Calculated properties

Task: estimate the r2SCAN with HSE06 band edges result for S vacancy in Zn3Se2S in Cc (in the growth that favours it most).
Answer: formation energy (E_F = E_g/2) 2.08 eV

Task: estimate the r2SCAN with HSE06 band edges result for Sn on In's site in Cu2ZnIn2S5 in Cm (site 2a at 0.6 0 0.6).
Answer: number of unpaired electrons in the +1 charge state 0.00 and number of unpaired electrons in the 0 charge state 1

Q: What does r2SCAN+rVV10 give for the (60-1) surface of CaSb2O4 in C2/m (ending in half a plane of Sb over O, O, O, half a plane of Sb, Ca, half a plane of Sb, O, O, O, O, O, half a plane of Sb and Ca)?
A: The shift of the outer Sb atoms toward the vacuum, relative to the slab midplane is 0.02 Å.

Q: What does hybrid DFT (HSE06) give for interstitial Mo in 2H-MoTe2 in P63/mmc?
A: The transition level ε(+/2+) measured from the VBM is 0.29 eV, the transition level ε(+/2+) measured down from the CBM is 0.92 eV, the transition level ε(0/+) measured from the VBM is 0.77 eV, the transition level ε(0/+) measured down from the CBM is 0.44 eV, the transition level ε(-/0) measured from the VBM is 0.87 eV and the transition level ε(-/0) measured down from the CBM is 0.34 eV.